First-principles data

Calculations on K$_{2}$O$_{6}$ICl (space group Pm) with PBEsol (remark: doubtful: the cell and its end members may not have kept one structure) yield an energy of mixing from KO3Cl and KO3I in the P21/m structure of 4.297 meV/atom.